First-principles data

[HSE06] Cs3Ta2As4O12Cl [R-3m]: theoretical smallest direct band-gap energy E_g,dir = 4.64 eV, theoretical band gap in the presence of spin-orbit coupling = 4.34 eV
[RPBE] PdInSe₂(01-12) [R-3m], slab: large: DFT-RPBE adsorption energy E_ads of H = 0.52 eV, OOH adsorption energy (RPBE) = 3.44 eV, DFT-RPBE adsorption energy of atomic hydrogen minus that of OOH = -2.92 eV